Vacancy-mediated manganese diffusion in niobium diboride (NbB2) in P6/mmm (substitutional on the Nb site, paired with V_Nb) was studied in r²SCAN, where its Bader charge of Mn (at the transition state) equals 0.75 e, its magnetic moment of Mn (at the transition state) equals 2.85 μB, its relaxation volume (at the transition state) equals 0.0 Å³, its shortest Mn-B distance (at the transition state) equals 2.20 Å and its shortest Mn-Nb distance (at the transition state) equals 2.52 Å. The point defect Mn_{i} in Ti2CN in I4_1/amd (alloy with an ordered atomic arrangement) was studied in r²SCAN, where its Bader charge of Mn equals 0.69 e, its magnetic moment of Mn equals 1.68 μB, its relaxation volume equals 18.5 Å³, its shortest Mn-N distance equals 1.89 Å, its shortest Mn-C distance equals 1.90 Å and its shortest Mn-Ti distance equals 2.19 Å. Within r²SCAN, manganese interstitial in amorphous HfSiO4 (net charge +1, mean of per-cell minimum-energy sites) (remark: a learned potential made the glass; charge or spin leaves the guest in some cells) is found to have a Bader charge of Mn of 1.24 e and a net spin moment of 4.7 μB.